* fourfold vacancy beside Sn in polar HfO2 at Δμ(O) = −3.9 eV: HSE06 hybrid DFT trap depth of the first electron 2.87 eV, optical ionisation energy of the first captured electron 4.48 eV, U value of the defect -0.510 eV